rhombohedral Sr2Mg(BO3)2 (R-3m) by r2SCAN meta-GGA => average QTAIM charge of Sr 1.64 e, average QTAIM charge of Mg 1.77 e, average QTAIM charge of B 2.39 e, average QTAIM charge of O -1.64 e
monoclinic C5H6AgNO3 (P21/c) by HSE06 hybrid DFT => computed direct gap Eg^dir 4.87 eV, computed band gap in the presence of spin-orbit coupling 4.83 eV
orthorhombic VPdPt (Imm2) by r2SCAN meta-GGA => electronic DOS at the Fermi energy 0.57 per eV per atom
Sr2CuO2Cl2 (I4/mmm) by r2SCAN shifted to the HSE06 gap => threshold energy for direct absorption of 1 per micrometer 3.54 eV, computed onset energy in excess of the band gap Eg 0.82 eV, threshold energy for direct absorption of 10 per micrometer 3.58 eV, α_dir(589 nm) 0.00 per μm, ideal solar conversion efficiency of a 0.5 micron thick PV cell without phonon-assisted absorption 0.8 %
monoclinic MgAu8Al2 (C2/m) by r2SCAN meta-GGA => shear modulus μ 26.2 GPa, Young's modulus (Y) 73.5 GPa, Poisson's ratio 0.40, crystallographic density Dx 14.8 g/cc, bulk modulus 126 GPa, elastic anisotropy (universal index) 1.1
farringtonite Mg3(PO4)2 by r2SCAN meta-GGA => effective mass of electrons 0.51 m_e
Ac3O4I (P4/mmm) by r2SCAN meta-GGA => computed Eg 3.23 eV
monoclinic KBaGdMo3O12 (C2) by r2SCAN meta-GGA => number of 3p electrons per potassium atom in filled states 6.0, K 3p-band center vs. VBM (occupied states) -10.46 eV, number of 5p electrons per barium atom in filled states 5.9, Ba 5p-band center vs. VBM (occupied states) -9.81 eV, number of 5d electrons per gadolinium atom in filled states 1.1, Gd 5d-band center vs. VBM (occupied states) -2.85 eV